{"compound": "amorphous Ga2O3 (a-Ga2O3)", "system": "Ga atom (neighbours O at 1.78, 1.80, 1.87 and 1.90 Å; nearest metal Ga at 2.99 Å; 2.41 Å from the defect) at interstitial H (charge +1; as a hydroxyl; nearest metals Ga at 2.4 Å, Ga at 2.4 Å, Ga at 2.8 Å, Ga at 3.0 Å and Ga at 3.3 Å)", "method": "r2SCAN ΔSCF", "remark": "not checked against measurements; a learned potential made the glass; without the cell's charged background, about 0.2 eV higher per unit of positive charge", "EB(Ga 2p) − ⟨EB(Ga 2p, defect-free film)⟩ [eV]": 0.40}
{"compound": "amorphous In-Ga oxide (In:Ga = 1:5)", "system": "Ga atom (neighbours O at 1.90, 1.91 and 1.93 Å; H at 1.54 Å; nearest metal Ga at 2.86 Å; 1.54 Å from the defect) at interstitial H (charge -1; as H on metal; nearest metals Ga at 1.5 Å, Ga at 3.0 Å, Ga at 3.0 Å, Ga at 3.2 Å and Ga at 3.3 Å)", "method": "r2SCAN ΔSCF", "remark": "not checked against measurements; a learned potential made the glass; usually not the lowest form at this charge; without the cell's charged background, about 0.2 eV higher per unit of positive charge", "EB(Ga 2p) − ⟨EB(Ga 2p, defect-free film)⟩ [eV]": -0.17}
{"compound": "amorphous Ga-Zn oxide (Ga:Zn = 2:1)", "system": "Ga atom (neighbours O at 1.80, 1.87 and 1.90 Å; H at 1.60 Å; nearest metal Ga at 2.83 Å; 1.6 Å from the defect) at an O vacancy holding one H (charge +1; as H on metal; the missing O was bonded to 2 Ga and 2 Zn; nearest metals Ga at 1.7 Å, Ga at 2.2 Å, Zn at 2.5 Å, Zn at 2.5 Å and Zn at 2.9 Å)", "method": "r2SCAN ΔSCF", "remark": "not checked against measurements; a learned potential made the glass; without the cell's charged background, about 0.2 eV higher per unit of positive charge", "EB(Ga 2p) − ⟨EB(Ga 2p, defect-free film)⟩ [eV]": 0.13}
{"compound": "amorphous In-Ga oxide (In:Ga = 2:1)", "system": "Ga atom (neighbours O at 1.88, 1.89, 1.90 and 2.00 Å; H at 1.77 Å; nearest metal In at 2.96 Å; 1.77 Å from the defect) at interstitial H (charge -1; as H on metal; nearest metals Ga at 1.8 Å, In at 1.9 Å, Ga at 2.5 Å, Ga at 2.9 Å and Ga at 3.1 Å)", "method": "LAK ΔSCF on r2SCAN geometries", "remark": "not checked against measurements; a learned potential made the glass; usually not the lowest form at this charge; without the cell's charged background, about 0.2 eV higher per unit of positive charge", "EB(Ga 2p) − ⟨EB(Ga 2p, defect-free film)⟩ [eV]": -0.29}
{"compound": "amorphous InGaO_x (In/Ga = 1/2)", "system": "Ga atom (neighbours O at 1.90, 1.98, 2.04 and 2.04 Å; H at 1.57 Å; nearest metal Ga at 3.12 Å; 1.57 Å from the defect) at an O vacancy holding two H (charge 0; as two H on metals; the missing O was bonded to 1 In and 2 Ga; nearest metals Ga at 2.0 Å, Ga at 2.2 Å, In at 2.3 Å, Ga at 2.8 Å and Ga at 3.5 Å)", "method": "r2SCAN ΔSCF", "remark": "not checked against measurements; a learned potential made the glass", "EB(Ga 2p) − ⟨EB(Ga 2p, defect-free film)⟩ [eV]": -0.56}
{"compound": "amorphous multicomponent oxide with In, Ga and Zn cations in a mole ratio of 1:1:2", "system": "Ga atom (neighbours O at 1.86, 1.86, 1.86 and 1.97 Å; nearest metal Ga at 2.83 Å; 3.33 Å from the defect) at an O vacancy (charge +2; the missing O was bonded to 1 Ga and 3 Zn; nearest metals Zn at 1.7 Å, Zn at 2.4 Å, Ga at 2.4 Å, Zn at 3.0 Å and Ga at 3.3 Å)", "method": "r2SCAN ΔSCF", "remark": "not checked against measurements; a learned potential made the glass; includes a lasting rearrangement of the glass; without the cell's charged background, about 0.2 eV higher per unit of positive charge", "EB(Ga 2p) − ⟨EB(Ga 2p, defect-free film)⟩ [eV]": 0.49}
{"compound": "amorphous multicomponent oxide with In, Ga and Zn cations in a mole ratio of 2:3:1", "system": "Ga atom (with a share of the trapped electrons; neighbours O at 1.84, 1.96 and 2.15 Å; nearest metal In at 2.84 Å; 1.49 Å from the defect) at an O vacancy (charge 0; the missing O was bonded to 1 In and 2 Ga; nearest metals Ga at 1.5 Å, In at 1.9 Å, Ga at 2.4 Å, Ga at 3.3 Å and Ga at 3.7 Å)", "method": "HSE06 ΔSCF on r2SCAN geometries", "remark": "not checked against measurements; a learned potential made the glass", "EB(Ga 2p) − ⟨EB(Ga 2p, defect-free film)⟩ [eV]": -0.65}
{"compound": "amorphous Ga-Zn oxide (Ga:Zn = 1:1)", "system": "Ga atom (with a share of the trapped electrons; neighbours O at 1.87, 1.93 and 1.95 Å; nearest metal Ga at 2.49 Å; 1.63 Å from the defect) at an O vacancy (charge 0; the missing O was bonded to 2 Ga and 2 Zn; nearest metals Ga at 1.2 Å, Ga at 1.6 Å, Zn at 2.4 Å, Zn at 2.4 Å and Zn at 3.4 Å)", "method": "r2SCAN ΔSCF", "remark": "not checked against measurements; a learned potential made the glass", "EB(Ga 2p) − ⟨EB(Ga 2p, defect-free film)⟩ [eV]": -0.21}
{"compound": "amorphous GaZnO_x (Ga/Zn = 5/1)", "system": "Ga atom (with a share of the trapped electrons; neighbours O at 1.89, 1.95, 2.01 and 2.06 Å; nearest metal Ga at 2.48 Å; 1.63 Å from the defect) at an O vacancy with one H 2.9 Å away (charge -1; as H on metal; the missing O was bonded to 3 Ga; the metals nearest to the vacant site are Ga at 1.6 Å, Ga at 1.6 Å, Ga at 2.1 Å, Ga at 3.4 Å and Ga at 3.4 Å)", "method": "HSE06 ΔSCF on r2SCAN geometries", "remark": "not checked against measurements; a learned potential made the glass; metals trap two of the electrons; without the cell's charged background, about 0.2 eV higher per unit of positive charge", "EB(Ga 2p) − ⟨EB(Ga 2p, defect-free film)⟩ [eV]": -0.77}
{"compound": "Al0.25Ga0.75N grown pseudomorphically on GaN(0001)", "system": "Ga atom (bonded to 4 N at 1.89 to 2.33 Å and 1 H at 1.94 Å; bonded to the added H; 4.3 Å into the Al0.25Ga0.75N from the interface at the N face (000-1) of GaN) at interstitial H (charge +1; 2.3 Å into the Al0.25Ga0.75N from the interface at the N face (000-1) of GaN) in a stack", "method": "HSE06 ΔSCF", "remark": "atoms' shifts narrowly missed their lab check; one small model of the interface; the alloy is an ordered stand-in", "Ga 2p binding energy shift with respect to the same atom without the defect [eV]": 1.13}
{"compound": "wurtzite gallium(III) nitride", "system": "V_N-Cd_Ga associate, charge +2, atom: Ga with 3 N at 1.87 to 1.88 Å, 2.3 Å from the defect", "method": "r2SCAN ΔSCF", "remark": "such values missed their lab check, which had only other elements", "binding-energy shift of the Ga 2p photoemission peak from its position in the defect-free material [eV]": 1.62, "initial-state contribution to the Ga 2p core-level shift relative to the perfect crystal [eV]": 1.79, "core-hole screening component of the gallium 2p XPS chemical shift vs. the defect-free crystal [eV]": -0.17}
{"compound": "amorphous multicomponent oxide with In, Ga and Zn cations in a mole ratio of 1:3:2", "system": "Ga atom (with a share of the trapped electrons; neighbours O at 1.87, 1.94 and 1.98 Å; nearest metal In at 2.69 Å; 2.42 Å from the defect) at interstitial H (charge -1; as a hydroxyl; nearest metals Ga at 2.4 Å, Ga at 2.7 Å, Ga at 2.7 Å, Zn at 2.7 Å and Zn at 2.7 Å)", "method": "LAK ΔSCF on r2SCAN geometries", "remark": "not checked against measurements; a learned potential made the glass; metals trap two of the electrons, and in HSE06 such forms are almost never as stable as charge +1; includes a lasting rearrangement of the glass; without the cell's charged background, about 0.2 eV higher per unit of positive charge", "EB(Ga 2p) − ⟨EB(Ga 2p, defect-free film)⟩ [eV]": -0.09}